Calculated properties

Task: estimate the r2SCAN+rVV10 shifted to the HSE06 gap result for GaSiTe (R3̄m, No. 166).
Answer: calculated E_onset − Eg 1.27 eV, direct optical absorption onset E_onset at 10 μm⁻¹ 2.82 eV, optical absorption coefficient for vertical transitions at a wavelength of 589 nm 0.24 per μm and ideal solar cell efficiency for a 0.5 μm thick absorber with direct absorption only 7.8 %

Task: estimate the r2SCAN meta-GGA result for Na₃Rh₂VS₆ (C2/m, No. 12).
Answer: hole effective mass at 11 degrees from the crystallographic a direction 1.6 m0, hole effective mass along [010] 2.7 m0 and mh at 11° to the (001) plane normal 7.7 m0

Q: What does r2SCAN meta-GGA give for MgAu₆In (Amm2, No. 38)?
A: The average volume of magnesium atoms by Bader partitioning is 5.7 Å³, the average volume of gold atoms by Bader partitioning is 20.4 Å³ and the average volume of indium atoms by Bader partitioning is 14.8 Å³.

Task: estimate the r2SCAN meta-GGA result for FePd5 (P-62m).
Answer: electron occupation of the 3d subshell per iron atom 6.3, centre of gravity of the occupied Fe 3d states with respect to the Fermi energy -4.03 eV, electron occupation of the 4d subshell per palladium atom 9.3 and centre of gravity of the occupied Pd 4d states with respect to the Fermi energy -2.75 eV

Q: What does r2SCAN meta-GGA give for Sr₃Pd₈Ag (R3m, No. 160)?
A: The color coordinate L* is 78, the color coordinate a* is 0.00, the CIELAB b* (+ yellow, − blue) is 5 and the C* value in CIELAB color space is 5.

Q: What does r2SCAN meta-GGA give for Sr₂Mg₁₂Ag₇ (P6̄, No. 174)?
A: The average volume of strontium atoms by Bader partitioning is 21.6 Å³, the average volume of magnesium atoms by Bader partitioning is 9.0 Å³ and the average volume of silver atoms by Bader partitioning is 46.1 Å³.

Task: estimate the r2SCAN+rVV10 result for Cs2Pb2PaS6 (C2/m).
Answer: average Cs Bader charge 0.82 e, average Pb Bader charge 1.11 e, average Pa Bader charge 2.34 e and average S Bader charge -1.03 e

Q: What does r2SCAN meta-GGA give for Mg₆PdAg₃ (P2₁/m, No. 11)?
A: The first-neighbor distance r(Mg–Pd) is 2.70 angstrom, the first-neighbor distance r(Mg–Ag) is 2.76 angstrom and the closest Mg–Mg contact distance is 2.91 angstrom.

Task: estimate the r2SCAN+rVV10 result for C9H7FN2O (P212121).
Answer: E_form -0.20 eV/atom

Task: estimate the r2SCAN+rVV10 result for Rb2KAmCl6 (R-3m).
Answer: average volume of rubidium atoms by Bader partitioning 30.5 Å³, average volume of potassium atoms by Bader partitioning 20.5 Å³, average volume of americium atoms by Bader partitioning 19.3 Å³ and average volume of chlorine atoms by Bader partitioning 36.1 Å³

Task: estimate the r2SCAN+rVV10 result for Pb6BiSb2I3 (C2/m).
Answer: volume 36.0 Å³ per atom

Task: estimate the r2SCAN+rVV10 shifted to the HSE06 gap result for C₈H₁₄CuO₁₂ (P2₁, No. 4).
Answer: RI (long-wavelength limit) 1.56, optical dielectric constant 2.43, refractive index at 589 nm 1.57, long-wavelength refractive-index anisotropy 0.055, birefringence value (Δn) at λ = 589 nm 0.060 and Abbe number (νd) 70

Task: estimate the r2SCAN+rVV10 result for Rb₃AlCl₆ (P2₁/c, No. 14).
Answer: electron density-of-states effective mass 0.44 m0, CB effective density of states at 300 K 7.3e+18 per cm³, energy distance from the lowest conduction band to the next 0.49 eV, hole effective mass mh* 19 m0, m*_DOS,h 16 m0 and Nv at 300 K 1.6e+21 per cm³

Task: estimate the r2SCAN meta-GGA result for TaRhAuZn (P4mm).
Answer: color coordinate L* 80, color coordinate a* 0.00, CIELAB b* (+ yellow, − blue) 8 and C* value in CIELAB color space 8

Task: estimate the r2SCAN+U result for CdCrO₃ (P1̄, No. 2).
Answer: Nv at 300 K 4.7e+19 per cm³, splitting between the top valence band and the next same-spin band 0.46 eV and absolute VBM↑–VBM↓ separation 1.31 eV

Task: estimate the r2SCAN+rVV10 result for La₈Ir₃AuTe₄ (R3̄m, No. 166).
Answer: average La Bader charge 1.53 e, average Ir Bader charge -1.88 e, average Au Bader charge -1.48 e and average Te Bader charge -1.27 e

Q: What does r2SCAN+rVV10 give for Rb₅O₂Br (Cmcm, No. 63)?
A: The average electron effective mass is 0.42 m0.

Task: estimate the r2SCAN+rVV10 result for Ba2InAsS5 (Cmc21).
Answer: E_form -1.41 eV/atom

Q: What does HSE06 hybrid DFT give for CoNi₆Sb (P4/mmm, No. 123)?
A: The calculated Eg is 0.00 eV.

Q: What does r2SCAN+rVV10 give for K₂TeCl₅ (Cmcm, No. 63)?
A: The density of states at the Fermi level is 0.075 per eV per atom.

Q: What does r2SCAN meta-GGA give for Pt₉CuIn₂ (P4/mmm, No. 123)?
A: The electron occupation of the 5d subshell per platinum atom is 9.0, the centre of gravity of the occupied Pt 5d states with respect to the Fermi energy is -3.24 eV, the electron occupation of the 3d subshell per copper atom is 9.7, the centre of gravity of the occupied Cu 3d states with respect to the Fermi energy is -2.21 eV, the electron occupation of the 5s subshell per indium atom is 1.1 and the centre of gravity of the occupied In 5s states with respect to the Fermi energy is -6.72 eV.

Q: What does r2SCAN+U+rVV10 give for K₂Co(CO₃)₂·4H₂O (P2₁/c, No. 14)?
A: The electron density-of-states effective mass is 19 m0, the CB effective density of states at 300 K is 2.1e+21 per cm³, the energy of the next same-spin conduction band above the lowest conduction band is 0.00 eV, the absolute energy difference between the majority- and minority-spin conduction band edges is 1.01 eV, the hole effective mass mh* is 22 m0 and the m*_DOS,h is 12 m0.

Task: estimate the r2SCAN + SOC result for NaB3O5 (Pna21).
Answer: hole-band spin splitting 2 meV and magnitude of the conduction-band spin splitting 0.00 meV

Q: What does r2SCAN+rVV10 give for Ca7Bi3N2 (Cmmm)?
A: The volume is 24.7 Å³ per atom.

Q: What does HSE06 hybrid DFT give for BaAgMgCl₆ (C2, No. 5)?
A: The calculated Eg is 1.51 eV.

Task: estimate the r2SCAN meta-GGA result for Ag₂Au₈Zn₃ (Cmmm, No. 65).
Answer: absorption cross section per particle volume (C_abs/V) for a small sphere immersed in water, 400 to 700 nm 26 μm²/μm³ and absorption cross section per particle volume (C_abs/V) for a small sphere immersed in water, 700 to 1350 nm 2.4 μm²/μm³

Task: estimate the r2SCAN meta-GGA result for Np₂N₃ (Ia3̄, No. 206).
Answer: mass density 11.2 g cm⁻³

Q: What does r2SCAN meta-GGA give for BiSc2WO8 (Cmmm)?
A: The orbital-resolved DOS at EF for Bi 6s (eV⁻¹ per Bi atom) is 0.35, the orbital-resolved DOS at EF for Bi 6p (eV⁻¹ per Bi atom) is 0.018, the orbital-resolved DOS at EF for Sc 3d (eV⁻¹ per Sc atom) is 0.038, the orbital-resolved DOS at EF for W 5d (eV⁻¹ per W atom) is 0.18 and the orbital-resolved DOS at EF for O 2p (eV⁻¹ per O atom) is 0.12.

Task: estimate the r2SCAN meta-GGA result for NiZn₂Si₂ (C2/m, No. 12).
Answer: ε1 at 633 nm 11 and imaginary relative permittivity (2nk) at 633 nm 31

Q: What does r2SCAN meta-GGA give for Li₃Ir₂Ga₃ (R3m, No. 160)?
A: The spectral extent of optical hyperbolicity is 0.00 eV and the average interband contribution to Im(ε) in the 800–2500 nm range is 43.

Task: estimate the HSE06 hybrid DFT result for CuSnTe₂ (P2/m, No. 10).
Answer: calculated fundamental gap including spin–orbit effects 0.00 eV

Task: estimate the r2SCAN+rVV10 result for Na₂PbNp₃S₈ (R3m, No. 160).
Answer: net spin moment 0.00 μB per atom